Simulation summary

[r2SCAN] hexagonal lanthanum(III) oxide, H_{i}–Si_{La} center, charge 0, Cs symmetry: mean H–La distance over 3 neighbors of the defect H atom in a 70-site cell with one k-point = 2.492 Å, mean Si–O distance over 4 neighbors of the defect Si atom in a 70-site cell with one k-point = 1.652 Å, total spin magnetic moment = 0 Bohr magnetons